DFT results

Task: estimate the DFT-r2SCAN result for interstitial Cr at the 30° Shockley partial in Si (Fd-3m) (Burgers vector 1/6⟨112⟩, line along ⟨110⟩, glide plane (111), core structure: glide set, with its core atoms paired along the line, one defect per 15.4 Å of line).
Answer: distance from Cr to its nearest atom (at the core, charge +1) 2.67 Å, Löwdin charge of Cr (at the core, charge +1) 0.80 e, Hirshfeld moment of Cr (at the core, charge +1) 4.05 μB, distance of its best site from the core's centre (charge +1) 1.2 Å and excess Voronoi volume of its best site in the clean core (charge +1) 2.0 %

Task: estimate the RPBE result for chromium replacing iron at the pure edge (1/2)⟨111⟩ dislocation in Fe (iron) (Im-3m, no. 229) (Burgers vector 1/2⟨111⟩, line along ⟨112⟩, glide plane (110), one defect per 7.0 Å of line).
Answer: distance from Cr to its nearest atom (in the bulk) 2.48 Å and Löwdin charge of Cr (in the bulk) 0.22 e

Q: What does DFT-PBEsol give for chromium replacing copper at the pure edge (1/2)⟨110⟩ dislocation in Cu (copper) (Fm-3m, no. 225) (Burgers vector 1/2⟨110⟩, line along ⟨112⟩, glide plane (111), one defect per 8.7 Å of line)?
A: The distance from Cr to its nearest atom (at the core) is 2.48 Å, the Löwdin charge of Cr (at the core) is 0.08 e, the Hirshfeld moment of Cr (at the core) is 3.07 μB, the distance of its best site from the core's centre is 4.3 Å and the excess Voronoi volume of its best site in the clean core is 5.9 %.

Task: estimate the DFT-PBEsol result for substitutional Cr on the Ti site at a prismatic ⟨a⟩ edge dislocation in Ti (titanium) (P6<sub>3</sub>/mmc, no. 194) (Burgers vector 1/3⟨11-20⟩, line along [0001], glide plane (1-100), one defect per 9.2 Å of line).
Answer: distance from Cr to its nearest atom (in the bulk) 2.79 Å, Löwdin charge of Cr (in the bulk) 0.21 e and Hirshfeld moment of Cr (in the bulk) 1.98 μB

Task: estimate the DFT-r2SCAN result for substitutional Cr on the Al site at the (111) intrinsic stacking fault in Al (aluminum) (Fm-3m, no. 225).
Answer: distance from Cr to its nearest atom (on the site nearest the fault plane) 2.789 Å, distance from Cr to its nearest atom (far from the fault) 2.785 Å and relaxation volume (far from the fault) -3.2 Å³

Q: What does RPBE give for chromium replacing nickel at the pure edge (1/2)⟨110⟩ dislocation in Ni (nickel) (Fm-3m, no. 225) (Burgers vector 1/2⟨110⟩, line along ⟨112⟩, glide plane (111), one defect per 8.7 Å of line)?
A: The distance from Cr to its nearest atom (at the core) is 2.43 Å, the Löwdin charge of Cr (at the core) is 0.26 e, the distance of its best site from the core's centre is 1.2 Å and the excess Voronoi volume of its best site in the clean core is 5.1 %.